DFT results

hybrid DFT (HSE06) gives CsRb3RhO4 (Cm, no. 8) a density of 4.539 g/cc, a mean distance to the closest neighbouring atom of 2.332 angstrom, a cell parameter a of 9.789 angstrom, a cell length b of 6.569 angstrom, a lattice parameter c of 6.624 angstrom and a β (conventional cell) of 107.2 degrees.
DFT (r2SCAN) gives a substitutional rhodium impurity at the tantalum site in θ-tantalum nitride (P-6m2, no. 187) (sublattice concentration 1/18) an energy of substitution of 3.9 eV.
HSE12s predicts that the (100) surface of Cs3TaO4 (I-42m) (12.2 Å film) has an E_vac − E_VBM of 5.6 eV.
DSH predicts that a neutral cesium monovacancy in CsH2N (P1, no. 1) (calculated in a cell of 52 atoms) has a calculated largest energy gap near the Fermi level of 2.479 eV, a calculated ε(lowest unoccupied) − ε(highest occupied) of 2.044 eV and a total magnetic moment per cell of 1 μB.
DFT (r2SCAN) gives titanium monosulfide (I41md, no. 109) a cell parameter a of 3.231 angstrom and a lattice parameter c of 11.34 angstrom.
DFT (LDA) gives a neutral Ru vacancy (next to 2 Co and 10 Ru) in Ru5Co (R32) (24-atom cell) a near-Fermi-level density of states (DOS, window half-width ≈ 0.4 eV) of 1.064 states/eV per atom and a max. atomic spin moment ms of 0.002 μB.
DFT-PBEsol predicts that a thin film exposing the (001) face of FeCo6Ni2 (thickness ≈ 10 Å, indices referred to the ordered cell) has a work function φ of 4.8 eV.
hybrid DFT (HSE06) predicts that Cs2HfCl4Br2(110) surface (C2/m, no. 12) (d_slab = 12.7 Å) has a mean distance to the closest neighbouring atom of 2.746 angstrom, a vertical distance between the film's topmost and bottommost nuclei of 10.48 angstrom and a minimum interatomic distance of 2.431 angstrom.
DFT (r2SCAN) gives KTlCl4(001) surface (I41/a, no. 88) (d_slab = 3.8 Å) a CBM depth below vacuum of 4.5 eV.
DFT-PBEsol predicts that tin monosulfide(001) surface (P4/nmm, no. 129) (d_slab = 11.5 Å) has an E_vac − E_VBM of 4.4 eV. When SnS (Pnma) is measured, the ionisation energy is 4.71 eV (single crystal, 300 K, XPS).
vdW-DF-cx predicts that a substitutional aluminum impurity at the platinum site (11-fold site) in diplatinum silicide (P-62m, no. 189) (8.33% Al doping) has a near-Fermi-level density of states (DOS, window half-width ≈ 0.4 eV) of 0.218 states/eV per atom.
DFT-PBEsol predicts that HfTi4S4Se6 (P3m1, no. 156) has a near-Fermi-level density of states (DOS, window half-width ≈ 0.4 eV) of 0.358 states/eV per atom.
vdW-DF-C09 gives a substitutional sodium impurity at the tungsten site in ditungsten carbide (P-31m, no. 162) (sublattice concentration 1/18) (remark: doubtful: it includes the strain energy of another functional's geometry) an energy of substitution of 1.9 eV.
WC gives BaSI(010) surface (C2/m, no. 12) (d_slab = 6.4 Å) a calculated Eg^dir of 2.388 eV.
hybrid DFT (HSE06) predicts that ZrRuAl(100) surface (Cmcm, no. 63) (d_slab = 6.1 Å) has a work function φ of 4.1 eV.
hybrid DFT (HSE06) gives a substitutional carbon impurity at the nitrogen site in La3NTe3 (C2/m, no. 12) (sublattice concentration 1/4) a calculated largest energy gap near the Fermi level of 0.827 eV, a calculated ε(lowest unoccupied) − ε(highest occupied) of 0.642 eV, a total magnetic moment per cell of 1 μB and a max. atomic spin moment ms of 0.294 μB.